Computed values

NiPtGe₂ [P2₁/m, No. 11] / PET-OMat-S (machine-learned potential) / ΔHf: -0.3 eV atom⁻¹
Ba4Hf3RuO12 [P4/mmm] / r2SCAN / ΔHf: -3.3 eV atom⁻¹
Ni2Ag2Sn3 [Amm2] / LDA (remark: doubtful: it includes the strain energy of another functional's geometry) / ΔHf: 0.1 eV atom⁻¹
GaLuO₃ [Cmcm, No. 63] / PBEsol / ΔHf: -2.8 eV atom⁻¹
Ti₃Mo₅ [Im3̄m, No. 229] / r2SCAN / ΔHf: -0.1 eV atom⁻¹
Sr₂SiH₈ [C2/m, No. 12] / optB88-vdW (remark: doubtful: it includes the strain energy of another functional's geometry) / ΔHf: -0.4 eV atom⁻¹
Ca₂NiO₃Br [P4/nmm, No. 129] / rVV10 / ΔHf: -2.2 eV atom⁻¹
Ta₃ZnN [Cmcm, No. 63] / MACE-MPA-0 (machine-learned potential) / ΔHf: -0.5 eV atom⁻¹
Pb2OPo [P4/nmm] / r2SCAN / ΔHf: -0.7 eV atom⁻¹
La₄BiSbS₄ [P4/mmm, No. 123] / PBEsol / ΔHf: -1.5 eV atom⁻¹
WCo₂Zn [P4/mmm, No. 123] / PBEsol / ΔHf: 0.0 eV atom⁻¹
ordered Cd₀.₅Zn₀.₅Te₀.₂₅S₀.₇₅ [Cm, No. 8] / r2SCAN / ΔHf: -0.8 eV atom⁻¹
Pb4Hg2Se5Te [P-3m1] / r2SCAN+SOC / ΔHf: -0.4 eV atom⁻¹
Zn₂LaSi₂ [P4/mmm, No. 123] / RPA@r2SCAN / ΔHf: -0.4 eV atom⁻¹
ordered Mg₀.₅Zn₀.₅Se₀.₇₅Te₀.₂₅ [C2, No. 5] / vdW-DF-C09 (remark: doubtful: it includes the strain energy of another functional's geometry) / ΔHf: -0.8 eV atom⁻¹
Co₅Cu₇ [Cmmm, No. 65] / PBEsol / ΔHf: 0.1 eV atom⁻¹
Pt₄RhCu₅ [C2/m, No. 12] / SevenNet-l3i5 (machine-learned potential) / ΔHf: -0.1 eV atom⁻¹
2H-TaTe₂ / rVV10 / ΔHf: -0.2 eV atom⁻¹
KCoSe₂ [C2/c, No. 15] / PET-OMat-S (machine-learned potential) (remark: not the ground state) / ΔHf: -0.6 eV atom⁻¹
SrAg₂SnS₄ [I222, No. 23] / TPSS (remark: doubtful: it includes the strain energy of another functional's geometry) / ΔHf: -0.7 eV atom⁻¹
TiNi3 [Fm-3m] / HSE06 (remark: doubtful: it includes the strain energy of another functional's geometry) / ΔHf: -0.2 eV atom⁻¹; vs measured: TiNi3 (hexagonal, P63/mmc): formation enthalpy = -33.5 kcal/mol (298 K)
La₂SnI₂ [R3̄m, No. 166] / optPBE-vdW / ΔHf: -1.4 eV atom⁻¹
Zr₃GaC [Cmcm, No. 63] / PBEsol / ΔHf: -0.7 eV atom⁻¹
Ga₄N₃P [Cm, No. 8] / LDA / ΔHf: -0.4 eV atom⁻¹